Calculated properties

rev-vdW-DF2 run on dissociation step *CHCCC → *CHC + *C2 on the (321) facet of Mo finished: C-C distance in the transition state (breaking bond) = 1.95 Å, magnitude of the transition state's imaginary frequency (rigid slab) = 229 cm-1, net Bader charge on the adsorbate in the transition state = -2.61 e, zero-point correction to the forward barrier = -0.05 eV
hybrid DFT (HSE06) run on missing oxygen atom in a low-density amorphous InGaZnO4 network of 4.75 g/cm³, 30 electron-trapping sites sampled, Fermi level at the CBM (remark: a learned potential made the glass; not checked against measurements) finished: share of sites whose stable charge is 0 = 87 %, share of sites whose stable charge is +2 = 13 %
DFT-PBEsol run on α-cristobalite SiO2(101) with 4.9 NH2 per nm², band of the rock of CH3 bonded to C (the 2nd highest in wavenumber of 4 such; 3 modes per cell) at the reacting site after the step N-H* + Hf(NEtMe)4 → N-Hf(NEtMe)3* + HNEtMe, 1.6 nm² cell (remark: such values missed their lab check in r2SCAN+rVV10; one of several forms of this termination; the product may have lower forms) finished: harmonic wavenumber (intensity-weighted mean) = 1043 cm-1
LDA on r2SCAN+rVV10 geometries run on Zr in place of Al at the 180° domain wall on (21-30) in wurtzite AlN, an IDB* with a kink every 2½ cells, whose step moves those kinks, charge +1, one defect per 82 Å² of wall (remark: not checked against measurements; uncorrected for its images' field, which can attract the wall) finished: binding energy to the wall (positive if they attract) = 0.079 eV, size of its energy difference between the two domains = 0.000 eV
DFT (r2SCAN) run on m-HfO2, B_O, Wyckoff position 4e, coordinated by 3 Hf and 1 O at an average distance of 2.19 Å finished: Bader charge of the B atom (defect charge +5) = 2.41 e, Bader charge of the B atom (defect charge +3) = 1.23 e, Bader charge of the B atom (defect charge +1) = 0.19 e, Bader charge of the B atom (defect charge 0) = -0.47 e, Bader charge of the B atom (defect charge -1) = -0.84 e, Bader charge of the B atom (defect charge -2) = -1.53 e
r2SCAN + Boltzmann transport with a constant relaxation time run on AlB2-type NbB2, geometry optimized at the r²SCAN level (remark: this method missed its lab check on Hall coefficients for a constant mean free path) finished: ordinary weak-field Hall coefficient at 295 K (negative if electron-like) (field along a) = -1.29 ×10⁻¹⁰ m³/C, ordinary weak-field Hall coefficient at 295 K (negative if electron-like) (field along c) = -0.773 ×10⁻¹⁰ m³/C, ordinary weak-field Hall coefficient at 295 K (negative if electron-like) (averaged over directions) = -1.12 ×10⁻¹⁰ m³/C
scalar-relativistic ωB97M-V run on isolated system of one neutral nickel atom and one neutral krypton atom, most stable electronic state found within the spin-unrestricted approach (remark: unlike r2SCAN's) finished: net number of unpaired spins (0.5 Å apart) = 0.00
rev-vdW-DF2//r2SCAN+rVV10 run on adsorbate-free Si(001)-(2×1), reaction SnH4(g) → SnH3* + H* (dissociative adsorption) at the two atoms of one dimer (bare Si and bare Si), 2.36 nm² supercell (remark: r2SCAN+rVV10 missed its lab check on barriers; a barrierless path may exist) finished: activation barrier (from the adsorbed state) = 0.04 eV, transition-state energy (relative to the separated reactants) = -0.57 eV, reverse barrier = 1.79 eV
DFT-PBEsol run on B1-phase Al0.83Sc0.17N with Lu occupying 2.08% of cation sites, zero stress, one Al39Sc8LuN48 special quasirandom structure (SQS) (remark: not checked against measurements) finished: lattice constant a = 4.150 Å
ωB97M-V/C-PCM//B3LYP-D4 run on water-induced Si-C bond scission in the Si(OH)3-CH2CH2SiH3 cluster model of SiC or SiCO in aqueous solution, +3 explicit H2O, pure H2O, direct, no adduct (remark: this method missed its lab check) finished: Gibbs energy barrier at 25 °C (largest rise from the reactants or any minimum reached first) = 207.4 kJ/mol, log10 of the Eyring rate per bond in s⁻¹ (25 °C, in pure water) = -23.6
scalar-relativistic ωB97M-V run on an isolated pair of neutral He and Os atoms, lowest electronic state found, relative to the separate atoms (remark: not checked against measurements; lacks spin-orbit coupling, which matters here) finished: interaction energy (0.6 Å apart) = 141.5 eV, interaction energy (0.7 Å apart) = 82.17 eV, interaction energy (0.8 Å apart) = 49.03 eV, interaction energy (0.9 Å apart) = 29.53 eV, interaction energy (1 Å apart) = 17.77 eV, interaction energy (1.1 Å apart) = 10.65 eV
a collision-limit estimate on ωB97M-V//PBE0-D3(BJ) run on the gas-phase reaction HfF4(NH2Me) → HfF4 + MeNH2 (remark: not checked against measurements) finished: log10 of an upper bound on the high-pressure rate constant in s⁻¹ (200 °C) = 5.3, log10 of an upper bound on the high-pressure rate constant in s⁻¹ (300 °C) = 7.4, log10 of an upper bound on the high-pressure rate constant in s⁻¹ (400 °C) = 8.9
hybrid DFT (HSE06) run on BN (F-43m), C on B's site, in its lowest form at each charge (remark: not checked against measurements) finished: relaxation volume (charge +1, Fermi level at the valence band top) = -1.2 Å³, relaxation volume (charge +1, Fermi level at the conduction band bottom) = -0.7 Å³, slope of the formation energy with tensile biaxial strain in the (001) plane (charge +1, Fermi level at the valence band top) = 49 meV/%, slope of the formation energy with tensile strain under uniaxial stress along [110] (charge +1, Fermi level at the valence band top) = 25 meV/%
RPBE//rev-vdW-DF2 run on bond cleavage in MoOBr2* yielding MoOBr* and Br* on the Mo/N-terminated (001) facet of β-phase Mo2N finished: activation barrier from the adsorbed reactant = 0.40 eV
rev-vdW-DF2 run on AlH(CH3)2Br(ads) → AlH(CH3)2(ads) + Br(ads) on Al-terminated γ-TiAl(110) (remark: this method puts whole depositions too far uphill; a bond is so stretched that an adsorbate may be little more than its pieces) finished: reaction energy (each species adsorbed separately) = 0.05 eV
rev-vdW-DF2 on r2SCAN+rVV10 geometries run on single lithium adatom on suspended monolayer HfSe2 (1T polytype) without defects (remark: the same calculation in r2SCAN+rVV10 missed its lab check; may not be converged) finished: energy relative to the free atom (at the transition state for passing through) = 0.31 eV
hybrid DFT (HSE06) run on oxygen vacancy near the a-Al2O3/a-InGaZn4O7 interface, at a depth of 0.2 Å in amorphous InGaZn4O7 from interface 2, with 1 Al, 1 In and 1 Zn nearest neighbors (remark: one site in one model; a metastable level; the glass itself may hold the carrier; this method missed its lab check; includes rebonding) finished: vertical level above valence band of amorphous InGaZn4O7 (charge 0 to +1) = 0.79 eV, relaxation energy after the vertical transition (charge 0 to +1) = 1.30 eV, mass-weighted displacement ΔQ between the charge states (+1/0) = 16.2 amu^½ Å
ωB97X-D3(BJ) run on gaseous Bi(NH2)⁺, doublet, cation of: amidobismuth finished: zero-point energy = 0.668 eV
DFT (r2SCAN) run on amorphous indium zinc oxide with an atomic In:Zn ratio of 1:1, O atom (neighbours Zn at 1.91 Å (which has 4 O), In at 2.15 Å (5 O), In at 2.19 Å (6 O), In at 2.20 Å (6 O)), pristine, quenched model 3 (remark: not checked against measurements; a learned potential made the glass) finished: initial-state O 1s binding-energy shift (relative to its element's mean in the defect-free film) = 0.23 eV
rev-vdW-DF2 run on CH3CH(CH2)CH3(a) → CH3C(CH2)CH3(a) + H(a) on the Al-terminated (100) face of RuAl finished: C-H distance in the transition state (breaking bond) = 2.07 Å, magnitude of the transition state's imaginary frequency (rigid slab) = 193 cm-1, net Bader charge on the adsorbate in the transition state = -0.89 e, zero-point correction to the forward barrier = -0.13 eV
RPBE//r2SCAN+rVV10 run on clean tungsten (110) surface, inhibitor layer of methanethiol (bound by MeSH → CH3S* + ½ H2), surface cell area 1.48 nm² (remark: r2SCAN+rVV10 missed its lab check on layers' densities and losses; its electronic state is in doubt) finished: reaction energy per added molecule (from 4.7 to 6.1 per nm²) = -0.81 eV, reaction energy per added molecule (from 6.1 to 6.7 per nm²) = 0.05 eV, reaction energy per added molecule (from 6.7 to 7.4 per nm²) = 0.17 eV, reaction energy per added molecule (from 7.4 to 8.1 per nm²) = 0.94 eV, reaction energy per added molecule (from 8.1 to 8.8 per nm²) = 1.55 eV
hybrid DFT (HSE06) run on bixbyite In2O3, Ru_In, charge +2, spin 3/2, on the In site with 6 O at a mean 2.18 Å, about S6 symmetry, nucleus: In with 6 O at 2.10 to 2.33 Å, 3.36 Å from the atom with the most spin, mean of 6 alike (remark: the isotropic part lacks core polarization) finished: isotropic ¹¹⁵In hyperfine coupling a = 28.1 MHz, axial ¹¹⁵In hyperfine coupling b (A∥ = a + 2b) = 2.61 MHz
rev-vdW-DF2 run on decomposition of adsorbed CH2NH to adsorbed CHNH and adsorbed H on the nitrogen-terminated (10-11) face of ε-TaN finished: C-H distance in the transition state (breaking bond) = 1.72 Å, magnitude of the transition state's imaginary frequency (rigid slab) = 738 cm-1, net Bader charge on the adsorbate in the transition state = -1.18 e, zero-point correction to the forward barrier = -0.12 eV
ωB97M-V/C-PCM//B3LYP-D4 with no outer waters and a literature proton hydration energy run on reaction [NbF5(OH)]⁻(aq) ⇌ [NbOF5]²⁻(aq) + H⁺(aq) (remark: the same calculation in ωB97M-V/SMD missed its lab check) finished: pKa at 25 °C = 4.2
harmonic transition-state theory on rev-vdW-DF2 run on reaction Ni(CH3CH(CH2)NC(CH3)NCH(CH3)CH3)(iPr-amd)* → Ni(iPr-amd)* + CH3CH(CH2)NC(CH3)NCH(CH3)CH3* on Al/Ni-terminated NiAl(110), iPr-amd: N,N'-diisopropylacetamidinate (remark: this method missed its lab check on barriers) finished: log10 of the forward rate constant in s⁻¹ (200 °C) = 9.3, log10 of the forward rate constant in s⁻¹ (300 °C) = 10.0, log10 of the forward rate constant in s⁻¹ (400 °C) = 10.4, log10 of the backward rate constant in s⁻¹ (300 °C, per site at unit coverages) = 7.1
ωB97X-D3(BJ) run on gaseous GeF4(SMe2)⁻, doublet, in loosely held pieces, anion of: (dimethyl sulfide)tetrafluorogermanium finished: Hirshfeld charge on the Ge atom = 0.36 e, least positive Hirshfeld charge on one F atom = -0.34 e, most positive Hirshfeld charge on one F atom = -0.30 e, Hirshfeld spin population on the Ge atom = 0.62, lowest Hirshfeld spin population on one F atom = 0.04, highest Hirshfeld spin population on one F atom = 0.15
TASK on r2SCAN geometries run on 3C-SiC (F-43m) with Te on 1.56% of the Si sites (7.6×10²⁰ cm⁻³), periodic array of neutral dopants, at the undoped r2SCAN lattice, no spin-orbit coupling (remark: not checked against measurements) finished: calculated band gap of the undoped host = 1.990 eV
HISS run on Si₂Ge≡Si• defect at a HfO2/SiO2 dielectric on Si0.75Ge0.25(001) pseudomorphic to Si, 0.4 Å into the Si0.75Ge0.25 from interface 1, the upper (001) face of Si0.75Ge0.25 against SiO2, total charge 0, reaction: Si• + H2 → Si-H + H (remark: one path at one site in one model; the released atom ends up bonded, not free; the same calculation in HSE06 missed its lab check) finished: energy of the initial state relative to the neutral dangling bond alone and H2 in the gas = -0.25 eV, energy of the transition state relative to the neutral dangling bond alone and H2 in the gas = 1.08 eV, reaction energy from separated reactants to separated products = 1.00 eV
PBE0-D3(BJ) on r2SCAN+rVV10 geometries run on HfAl2O5 in non-crystalline form, reaction Al-O + NH3 → Al-NH2 + H-O of one molecule with one Al-O bond, one typical bond, r(Al–O) = 1.79 Å, CN(attacked Al) = 4 O, CN(leaving O) = 1 Al + 2 Hf, θ at O = 120°, 128° relative to the bond (remark: barely checked against measurements; a learned potential made the glass; other bonds change too; probably about 0.2 eV too low, to judge by coupled cluster on molecules; the search is unsure in glasses with a metal; the attacked bond doesn't fully break; a higher saddle may lie on the way) finished: transition-state energy (relative to the free gas and the empty glass) = 2.42 eV
HSE06 on r2SCAN geometries run on one additional In atom in an amorphous borosilicate network with four B atoms per 15 Si atoms, charge 0 e, most stable site in each amorphous cell, cell-averaged (remark: not checked against measurements; the glass is a bond-switching model) finished: solution energy (against a free In atom) = -0.08 eV
ωB97M-V//ωB97X-D3(BJ) run on gaseous Hf(SH)3, name: tris(sulfanyl)hafnium finished: Hf 5d share of the orbital emptied by vertical ionization = 66 %, Hf 6s share of the orbital emptied by vertical ionization = 25 %, share of the orbital emptied by vertical ionization that lies outside the free atoms' occupied shells = 7 %, root-mean-square radius of the orbital emptied by vertical ionization = 1.6 Å
B2GP-PLYP-D3(BJ)//ωB97X-D3(BJ) run on reaction GeHF2Cl(g) + e⁻ → GeF2Cl⁺(g) + H⁻(g) + e⁻ (remark: not checked against measurements) finished: thermochemical threshold energy at 0 K = 12.33 eV